According to r2SCAN, the (11-20) surface of Tl2GeO3 (P63/mmc) has a surface energy σ of 0.19 J/m2.

According to r2SCAN+U, the (0001) face of CrRhO3 (chromium rhodium oxide) (R-3) has a surface energy σ of 1.67 J/m2.

According to r2SCAN+rVV10, the (010) face of Ca1 H2 O7 Ta2 (Amm2) has a surface energy σ of 0.36 J/m2.

At the r2SCAN level, the (001) face of Ge2 Ir4 La1 Rb1 Si2 (P4/mmm) (different surface termination) shows a surface energy σ of 0.50 J/m2.

At the r2SCAN level, the (0001) face of InTi4S8 (indium titanium sulfide) (R-3m) shows a surface energy σ of 0.11 J/m2.

According to r2SCAN, the (10-11) surface of KBe4P3 (R-3m) has a surface energy σ of 0.47 J/m2.

According to r2SCAN, the (01-18) face of Eu1 Hg7 S8 Se8 Zn8 (R3m) has a surface energy σ of 0.34 J/m2.

According to r2SCAN, the (010) surface of NaInGeO4 (Pnma) has a surface energy σ of 0.83 J/m2.

According to r2SCAN, the (116) surface of Sr3Al10Si2 (I4/mmm) has a surface energy σ of 0.71 J/m2.

According to r2SCAN, the (01-15) surface of Ti2Mo2Tc2Al (R-3m) has a surface energy σ of 2.51 J/m2.

At the r2SCAN level, the (211) face of Li-Cu-Al compound LiCuAl (Imma) shows a surface energy σ of 1.15 J/m2.

At the r2SCAN level, the (001) face of KPdNb3O9 (potassium palladium niobium oxide) (Pnc2) (remark: may be polar) shows a surface energy σ of 0.77 J/m2.